DFT results

Q: What does PBEsol at r2SCAN's lattice give for a vacancy of Ga next to interstitial F in wurtzite GaN [P63mc] (charge -2, Cs symmetry)?
A: The length of the defect's F-N bond is 1.455 Å.